At the r²SCAN level, KCuTiSe₂S (space group Cmcm) shows a shear elastic modulus of 28 GPa and an elastic modulus (E) of 68 GPa.
According to PBEsol, AcRh (space group P63/mmc) has a shear elastic modulus of 31 GPa and an elastic modulus (E) of 82 GPa.
At the r²SCAN level, Zr₄SiCN₄ (space group R3m) shows a shear elastic modulus of 170 GPa and an elastic modulus (E) of 414 GPa.
According to r²SCAN+U+rVV10, CuGeSiO₅ (space group P2₁/m) has a shear elastic modulus of 37 GPa and an elastic modulus (E) of 91 GPa.
At the r²SCAN level, RuRh (space group P3̄m1) shows a shear elastic modulus of 142 GPa and an elastic modulus (E) of 370 GPa.
At the r²SCAN level, Ga2S3 (space group I-4) shows a shear elastic modulus of 25 GPa and an elastic modulus (E) of 63 GPa.
At the r²SCAN+rVV10 level, BiSc₂SbO₈ (space group P2) shows a shear elastic modulus of 78 GPa and an elastic modulus (E) of 203 GPa.
According to r²SCAN+rVV10, K2LiAlAs2 (space group P-4m2) has a shear elastic modulus of 22 GPa and an elastic modulus (E) of 55 GPa.
According to r²SCAN, TiV₃Ni₁₂ (space group P4/mmm) has a shear elastic modulus of 105 GPa and an elastic modulus (E) of 275 GPa.
According to r²SCAN+rVV10, GdSc22CrTe12S24 (space group Pmm2) has a shear elastic modulus of 34 GPa and an elastic modulus (E) of 84 GPa.
At the r²SCAN level, ScPdSn (space group F4̄3m) shows a shear elastic modulus of 34 GPa and an elastic modulus (E) of 91 GPa.
According to r²SCAN, AgSc15O16(SeO3)8 (space group P1) has a shear elastic modulus of 51 GPa and an elastic modulus (E) of 129 GPa.